DFT results

Compound; Symmetry; System; Functional; Remark; Result; experiment
tetragonal Mg₂BeZn₂Te₅; I4̄m2; [110] axis strained by -2.4%, remaining dimensions unchanged; HSE06; -; "calculated lowest direct bandgap 2.788 eV; strain energy per atom 3.575 meV/atom; axial stress under uniaxial loading (tensile positive) -1.570 GPa"; -
tetragonal LaIr₂Al₂; I4/mmm; -; SevenNet-l3i5 (machine-learned potential); -; "shear modulus (VRH average) 35.66 GPa; Hill Young's modulus E_H 97.14 GPa; elastic tensor component C11 173.6 GPa; elastic tensor component C12 73.98 GPa; elastic tensor component C13 94.70 GPa; elastic tensor component C33 186.0 GPa"; -
tetragonal Ag₉Cu; P4/m; -; r2SCAN+D4; doubtful: it includes the strain energy of another functional's geometry; formation energy 0.04 eV atom⁻¹; -
orthorhombic Cu₄Al₃; Immm; -; AM05; -; calculated band-gap energy 0.00 eV; Cu4Al3 (monoclinic): band gap = 0 eV (metallic, no gap)
triclinic C₆H₂₈N₆S₆Si₂; P1̄; -; PBEsol; -; Debye temperature from elastic constants 341.6 K; -
PtPdLiGa; P4mm; -; r2SCAN; doubtful: the cell is unstable against strain in DFT; "elastic tensor component C11 121.0 GPa; elastic tensor component C12 164.1 GPa; elastic tensor component C13 101.7 GPa; elastic tensor component C33 210.3 GPa; elastic tensor component C44 63.78 GPa"; -
FeCo2Ni; I-4m2; -1.6% biaxial strain in the (001) plane; SevenNet-0 (machine-learned potential); -; "strain energy per atom 2.343 meV/atom; mean in-plane stress σ_∥ (positive = tensile) -2.247 GPa"; -
tetragonal LaAu₄Al₃; P4/mmm; -; HSE06; without LO-TO splitting; ω_max(Γ) 336 cm^-1; -